[r2SCAN + spin-orbit coupling] monoclinic AgGaTeSe in #9, hole transport (remark: The undoped crystal's own electrons and holes change the coefficient by 10 μV/K or more up to 10¹⁸ per cm³ at 900 K, and the second set's often at heavier doping and lower temperature too. Those values hang on the gap, and on giving electrons and holes the same relaxation time. r2SCAN usually makes a gap too narrow. HSE06 gives these bands a gap of 1.20 eV): Seebeck coefficient α for a doping density of 1e+18/cm³ at 900 K = 408 μV/K, Seebeck coefficient α for a doping density of 1e+19/cm³ at 900 K = 435 μV/K, Seebeck coefficient α for a doping density of 1e+20/cm³ at 900 K = 257 μV/K, Seebeck coefficient α for a doping density of 1e+21/cm³ at 900 K = 118 μV/K
[HSE06 + spin-orbit coupling] nadorite (PbSbO₂Cl), hole transport: Seebeck coefficient α for a doping density of 1e+18/cm³ at 900 K = 720 μV/K, Seebeck coefficient α for a doping density of 1e+19/cm³ at 900 K = 522 μV/K, Seebeck coefficient α for a doping density of 1e+20/cm³ at 900 K = 325 μV/K, Seebeck coefficient α for a doping density of 1e+21/cm³ at 900 K = 144 μV/K
[HSE06 + spin-orbit coupling] rhombohedral Zn₃Al₂Se₆ in #146, n-type conduction: Seebeck coefficient α for a doping density of 1e+18/cm³ at 900 K = -418 μV/K, Seebeck coefficient α for a doping density of 1e+19/cm³ at 900 K = -228 μV/K, Seebeck coefficient α for a doping density of 1e+20/cm³ at 900 K = -92 μV/K
[r2SCAN + spin-orbit coupling] rhombohedral Ba₃LaScS₆ in #167, hole transport: Seebeck coefficient α for a doping density of 1e+18/cm³ at 900 K = 797 μV/K, Seebeck coefficient α for a doping density of 1e+19/cm³ at 900 K = 599 μV/K, Seebeck coefficient α for a doping density of 1e+20/cm³ at 900 K = 401 μV/K, Seebeck coefficient α for a doping density of 1e+21/cm³ at 900 K = 207 μV/K
[r2SCAN + spin-orbit coupling] Ba4PtTi2O10 in Cmce, holes (remark: The holes are so heavy that they may hop rather than move in bands, which the calculation assumes): Seebeck coefficient α for a doping density of 1e+18/cm³ at 900 K = 776 μV/K, Seebeck coefficient α for a doping density of 1e+19/cm³ at 900 K = 577 μV/K, Seebeck coefficient α for a doping density of 1e+20/cm³ at 900 K = 378 μV/K, Seebeck coefficient α for a doping density of 1e+21/cm³ at 900 K = 175 μV/K
[r2SCAN + spin-orbit coupling] triclinic SrLa₅F₁₇ in #1, n-type conduction (remark: The electrons are so heavy that they may hop rather than move in bands, which the calculation assumes): Seebeck coefficient α for a doping density of 1e+18/cm³ at 900 K = -911 μV/K, Seebeck coefficient α for a doping density of 1e+19/cm³ at 900 K = -712 μV/K, Seebeck coefficient α for a doping density of 1e+20/cm³ at 900 K = -514 μV/K, Seebeck coefficient α for a doping density of 1e+21/cm³ at 900 K = -315 μV/K
[HSE06 + spin-orbit coupling] monoclinic YSc₅N₆ in #12, hole transport: Seebeck coefficient α for a doping density of 1e+18/cm³ at 900 K = 523 μV/K, Seebeck coefficient α for a doping density of 1e+19/cm³ at 900 K = 446 μV/K, Seebeck coefficient α for a doping density of 1e+20/cm³ at 900 K = 255 μV/K, Seebeck coefficient α for a doping density of 1e+21/cm³ at 900 K = 98 μV/K
[HSE06 + spin-orbit coupling] defect chalcopyrite ZnGa₂Se₄, n-type conduction: Seebeck coefficient α for a doping density of 1e+18/cm³ at 900 K = -420 μV/K, Seebeck coefficient α for a doping density of 1e+19/cm³ at 900 K = -232 μV/K, Seebeck coefficient α for a doping density of 1e+20/cm³ at 900 K = -105 μV/K
[r2SCAN + spin-orbit coupling] orthorhombic BaSrMgAsP in #36, hole transport: Seebeck coefficient α for a doping density of 1e+18/cm³ at 900 K = 675 μV/K, Seebeck coefficient α for a doping density of 1e+19/cm³ at 900 K = 480 μV/K, Seebeck coefficient α for a doping density of 1e+20/cm³ at 900 K = 290 μV/K, Seebeck coefficient α for a doping density of 1e+21/cm³ at 900 K = 126 μV/K
[HSE06 + spin-orbit coupling] cubic SnS₂ in #227, n-type conduction: Seebeck coefficient α for a doping density of 1e+18/cm³ at 900 K = -627 μV/K, Seebeck coefficient α for a doping density of 1e+19/cm³ at 900 K = -430 μV/K, Seebeck coefficient α for a doping density of 1e+20/cm³ at 900 K = -237 μV/K, Seebeck coefficient α for a doping density of 1e+21/cm³ at 900 K = -84 μV/K
[HSE06 + spin-orbit coupling] orthorhombic Ag₂Te in #19, n-type conduction: Seebeck coefficient α for a doping density of 1e+18/cm³ at 900 K = -16 μV/K, Seebeck coefficient α for a doping density of 1e+19/cm³ at 900 K = -33 μV/K, Seebeck coefficient α for a doping density of 1e+20/cm³ at 900 K = -64 μV/K
[r2SCAN + spin-orbit coupling] Mg3V2O8 in R-3m, holes: Seebeck coefficient α for a doping density of 1e+18/cm³ at 900 K = 854 μV/K, Seebeck coefficient α for a doping density of 1e+19/cm³ at 900 K = 656 μV/K, Seebeck coefficient α for a doping density of 1e+20/cm³ at 900 K = 458 μV/K, Seebeck coefficient α for a doping density of 1e+21/cm³ at 900 K = 259 μV/K